Simulation summary

Within r2SCAN, Fe4Sb2Y [P42/mnm] is found to have a net spin moment of 1.51 μB per atom.